DFT results

Crystal, Space group, Case, Functional, Remark, Result
Li2MgTl, Fm-3m, "Zn_Tl center, 25% Zn", rSCAN, doubtful, density of states within about 0.4 eV of the Fermi level 0.334 states/eV per atom
ordered Ge0.5Si0.5O2, P-42_1m, -, PBE+D3(BJ), -, calculated band gap 2.79 eV
epsilon-tricopper antimonide(100), -, 8.6 Å film, PBE, -, work function 4.33 eV
LiMoC2, R-3m, "W_Mo center, 1 in 7", r2SCAN, -, lattice constant a 3.092 Å; lattice constant c 15.33 Å; mean distance from the doped site to its 6 nearest neighbours 2.099 Å; change in volume per atom 0.127 %
Mg2SnZn3S3Se3, P31m, "Sb_Se center, 1 in 9", r2SCAN, doubtful, net spin moment of the cell 1 μB
zinc-blende SnC, F-43m, "(110) surface, 7.1 Å film, hydrogen-capped", PBE+D3(BJ), -, ionization energy 4.58 eV
MgO (magnesium oxide), -, "(001) surface slab, about 8 Å thick", WC, -, ionization energy 5.18 eV
YSc2InGa2N6, Cm, -, PBEsol, -, mean electron effective mass 0.43 m_e
PAsO4, Pnma, -, HSE06@PBE, -, calculated band gap 6.36 eV
wurtzite AlN, P63mc, "(10-10) surface, 10.8 Å film", PET-MAD-S 1.6 (machine-learned potential), -, surface energy 2.36 J/m2
NaSnN, P63mc, "Sb substituting for Sn, 25% Sb", r2SCAN, doubtful, net spin moment of the cell 0.111 μB; largest spin moment on one atom 0.045 μB
Heusler VNi2Sn, Fm-3m, -, WC, -, density of states within about 0.4 eV of the Fermi level 1.169 states/eV per atom; spin polarisation near the Fermi level 33.58 %; largest spin moment on one atom 0.782 μB
L10 NiFe(101), P4/mmm, 12.3 Å film, LDA, -, net magnetic moment 1.66 μB/atom
BiSbS3, P-1, "V_Sb^× center, 30-atom cell, from the pure elements", PET-OMat-S+D3(BJ) (machine-learned potential), -, formation energy 2.60 eV
CaSn3Se2S2, P4/mmm, -, HSE03, -, calculated band gap 0.00 eV
FeCoNi(100), C2/m, 17.8 Å film, MACE-MPA-0 (machine-learned potential), -, surface energy 1.92 J/m2
Ac (actinium), Fm-3m, -, PET-OMat-S (machine-learned potential), -, longitudinal speed of sound in a polycrystal 1.877 km/s; transverse speed of sound in a polycrystal 0.856 km/s; elastic Debye temperature 80.49 K
Ta2W3C2N3, P3m1, -, PBE, -, density of states within about 0.4 eV of the Fermi level 0.176 states/eV per atom
SnGeSSe, Pmc21, "sheet, 1 layer", HSE06@PBE, doubtful, electron affinity 3.64 eV
TaNbW2S7O, Cm, -, r2SCAN, -, density of states within about 0.4 eV of the Fermi level 0.312 states/eV per atom
MgZn3S3Te, Amm2, -, PBE0@PBE, -, calculated band gap 2.71 eV
Ga2AlAs3(11-20), P3m1, 4.1 Å film, PBE, -, mean distance to the nearest neighbour 2.431 Å; distance between the film's outermost nuclei 2.555 Å; shortest distance between two atoms 2.419 Å
ordered Cd0.25Mg0.5Zn0.25Te, Pm, -, rev-vdW-DF2, doubtful: it includes the strain energy of another functional's geometry, formation energy -0.62 eV/atom
Si9C, Imm2, -, PBEsol, without LO-TO splitting, highest zone-center phonon frequency 728 cm-1
Zn5S3Se2, R3m, "(11-20) surface, 7.9 Å film", PBE, -, surface energy 0.32 J/m2
ordered Ge1.5Si1.5N4, R3, "In_Ge center, 1 in 6", PBE+D3, doubtful, net spin moment of the cell 0.033 μB; largest spin moment on one atom 0.020 μB
Cd3ZnS2Se2, Cm, -, PBE, -, lattice constant a 13.99 Å; lattice constant b 4.176 Å; lattice constant c 7.287 Å; density 4.949 g/cm³; mean distance to the nearest neighbour 2.507 Å; β of the conventional cell 100.0 °
WSiC2, P3m1, -, r2SCAN, -, volume 11.7 Å³/atom
w-boron nitride, -, "P_N center, 1 in 18", PBE+D3, doubtful: it includes the strain energy of another functional's geometry, substitution energy 6.33 eV
NaBiSe2(001), Fd-3m, 9.1 Å film, LDA, -, ionization energy 5.06 eV
Ti3NbCN3(010), Cm, 6.0 Å film, WC, -, density of states within about 0.2 eV of the Fermi level 0.441 states/eV per atom
SrNi2Ge2(101), I4/mmm, 7.7 Å film, PBEsol, -, mean distance to the nearest neighbour 2.419 Å; distance between the film's outermost nuclei 6.538 Å; shortest distance between two atoms 2.261 Å